Computed values

Formula & Space group & System & Functional & Electron effective mass [m_e] & experimental value \\
\hline
LuLaS$_{3}$ & Pnma & - & r2SCAN & 1.15 & - \\
Zn$_{5}$CdMgO$_{7}$ & R3m & - & SG4 & 0.13 & - \\
KH$_{2}$PO$_{3}$S & Cm & (001) biaxial strain, ε$_{∥}$ = +3%, ε$_{⊥}$ = 0 & PBEsol & 0.45 & - \\
Ac$_{2}$O$_{3}$ & P-3m1 & -3% isotropic strain within the (0001) plane & OFR2 & 0.32 & - \\
Na2CdSnCl6 & R3 & - & PBEsol & 0.74 & - \\
delafossite ScCuO$_{2}$ & R-3m & - & r2SCAN & 0.69 & - \\
SiO$_{2}$ & P6$_{3}$22 & - & HSE06 & 0.58 & SiO2 (amorphous): electron mass 0.5 m_e (film, tunnelling effective mass, thermally grown thin oxide, Fowler-Nordheim tunnelling) \\
BiScCaRaO$_{6}$ & F-43m & - & MVS & 0.56 & - \\